With B3LYP-D4/C-PCM, we obtain for the second intermediate in Hf–O bond cleavage of Hf(OH)₃-OHf(OH)₃ (HfO₂ cluster model) by HF in water (4 further explicit waters, etchant at 1 mol/L, a path on which the metal first binds the new group; at this point: with the bond whole and a new group other than water on the metal) a Hf–O(leaving group) distance of 2.505 Å, a new Hf–F bond length of 2.019 Å and an angle θ between the newly formed bond and the bond to the leaving group (LG) of 82 deg.